Within DFT-r2SCAN, an ordered alloy formed by replacing 1 out of every 16 Ge atoms with Pb in germanium (Ge) [Fd-3m] (neutral Ge15Pb cell of symmetry F-43m, in shear on (111) along [11-2], other stresses relaxed) is found to have a length of the most stretched Ge–Pb bond at 38.5% shear strain of 2.793 Å.